At the GGA-PBE level, K2NiF4-type HfSr2O4 (uniaxially strained by -1% along [100]) shows a cell length c of 12.86 angstrom, a ρ of 6.428 g/cm³, a mean nearest-neighbour (NN) spacing of 2.170 angstrom, a shortest O–X distance (X in the first shell) of 2.037 angstrom, a longest O–X distance (X = first-shell neighbor) of 2.107 angstrom and a mean transverse strain ε_trans of 0.190 %. According to PBE+D3(BJ), AsSbSe2Te (space group R3m) (remark: doubtful) has a cell length c of 27.99 angstrom. According to r²SCAN, Ge2SiC (space group P-4m2) (+1% equibiaxial strain in (100)) has a cell length c of 5.199 angstrom, a ρ of 4.622 g/cm³, a mean nearest-neighbour (NN) spacing of 2.157 angstrom, a shortest Ge–X distance (X in the first shell) of 2.094 angstrom, a longest Ge–X distance (X = first-shell neighbor) of 2.336 angstrom and a perpendicular strain ε_⊥ along the (100) normal of -0.479 %. At the GGA-PBEsol level, KAgTe (space group P4/nmm) (+1.5% uniaxial strain along [100]) shows a cell length c of 7.822 angstrom, a ρ of 5.154 g/cm³, a mean nearest-neighbour (NN) spacing of 3.082 angstrom, a shortest Te–X distance (X in the first shell) of 2.879 angstrom, a longest Te–X distance (X = first-shell neighbor) of 2.905 angstrom and a mean transverse strain ε_trans of -0.344 %.